First-principles data

gaseous SnH(NH2)⁻, doublet, anion of: amidohydridotin; ωB97X-D3(BJ); Sn-H distance (center to ligand) 1.802 Å; Sn-N distance 2.142 Å; H-Sn-N angle 92 degrees
gaseous SnH3(SiMe3), name: trihydrido(trimethylsilyl)tin; ωB97X-D3(BJ); Sn-H distance (center to ligand) 1.711 Å; Sn-Si distance 2.538 Å; H-Sn-H angle 107 degrees; H-Sn-Si angle 112 degrees